DFT results

crystal  case  method  remark  result
In0.4375Ga0.5625As/InP heterojunction on a (110) InP substrate  -  HSE06 with spin–orbit coupling  -  CBM of InP relative to In0.4375Ga0.5625As 0.324 eV; VBM of In0.4375Ga0.5625As relative to InP 0.459 eV; calculated E_g(In0.4375Ga0.5625As) 0.601 eV; calculated E_g(InP) 1.384 eV
Al(001)/baddeleyite-type ZrO2(001) stack  -  r2SCAN+rVV10  -  interfacial distance 1.51 Å
monolayer WSe2 on Mo(111)  -  r2SCAN+rVV10  -  work of separation without relaxation 1.292 J/m2; interlayer distance 2.182 Å; WF of the contact 4.030 eV; vacuum level shift on adding the 2D layer 0.162 eV
cubic MgS(100) with a cubic Co2MnGa(100) overlayer  -  r2SCAN+rVV10 with HSE06 band edges  this method failed a lab check: a barrier's change between two metals on one substrate  n-type SBH 0.55 eV; p-type SBH 3.28 eV
tetragonal Ti5Si4(001)/cubic BAs(100)  -  r2SCAN+rVV10  -  shortest nearest-neighbour distance across the interface 2.08 Å; interface dipole barrier -0.98 eV
face-centered cubic Au(110)/cubic BAs(110)  -  r2SCAN+rVV10  this method failed a lab check: work of separation  interfacial work of separation 1.60 J/m2
Al(001)/tungsten carbide-type TaN(10−10) stack  -  r2SCAN+rVV10  this method failed its lab check  interfacial work of separation 1.83 J/m2; work of adhesion (lesser of the work of separation and twice the metal surface energy) 1.83 J/m2; angle of contact 58 deg
Co replacing Ti at the interface between C49-TiSi2(010) and Si(001)  incorporated dose: 0.84x10^14 at/cm2  r²SCAN  another sort of site lies lower; the contact is strongly strained; an idealized interface; this method failed its lab check  difference in dopant formation energy, interface minus bulk C49-TiSi2 -1.51 eV
La(111)/Al-terminated Ti2AlN(0001) stack  -  r2SCAN+rVV10  this method failed its lab check  interfacial work of separation 2.41 J/m2; work of adhesion (lesser of the work of separation and twice the metal surface energy) 1.70 J/m2; angle of contact 0 deg
tetragonal AgGaS2(103)/tetragonal CuInS2(103) stack, lattice match 2  -  HSE06  not checked against measurements  VBM of AgGaS2 relative to CuInS2 -0.54 eV; CBM of AgGaS2 relative to CuInS2 0.54 eV
Cd(0001) on TaB(111) (CrB structure)  -  r2SCAN+rVV10  -  interfacial work of separation 1.98 J/m2; work of adhesion (lesser of the work of separation and twice the metal surface energy) 0.92 J/m2; angle of contact 0 deg; interfacial distance 2.29 Å
NbB2 on 6H-SiC(0001)  -  r2SCAN with HSE06 band edges  this method failed its lab check  n-type SBH 0.05 eV; p-type SBH 2.86 eV
rhombohedral YOF(0001)/orthorhombic PtF4(110)  -  r2SCAN+rVV10  -  interfacial work of separation 0.61 J/m2; shortest nearest-neighbour distance across the interface 2.00 Å; interface dipole barrier -1.83 eV
Ag(001)/CuAlO2(01−12) stack  -  r2SCAN+rVV10  -  interfacial distance 2.26 Å
Si→Bi substitution at the TiSi(111)/Si(001) junction interface  incorporated dose: 1.12x10^14 at/cm2  r²SCAN  a lone dopant may differ; an idealized interface; this method failed its lab check  energy change on moving the impurity from the main interface site to a substitutional site in the silicon interior 1.28 eV; relative energy (Si site in the 7th atomic layer of Si vs. main interface site) 1.13 eV; energy for Si-site substitution in the third atomic layer of Si with respect to the main interfacial site 0.51 eV; E(Si site, 2nd atomic layer of Si) − E(main interface site) 0.26 eV; energy change on moving the impurity from the main interface site to a substitutional site in the first silicon atomic layer 0.00 eV; energy difference ΔE (Si site in the bulk-like region of TiSi minus main interfacial site) 2.74 eV
interfacial P impurity on an silicon lattice site, TiC(111) on 4H-SiC(000-1)  incorporated dose: 3.05x10^14 at/cm2  r²SCAN  a nearly equal site gives another shift; the Fermi level reaches a band edge; the cell has a built-in field; an idealized interface; this method failed its lab check on Si and Ge  electron barrier height -0.08 eV; p-type Schottky barrier height 2.68 eV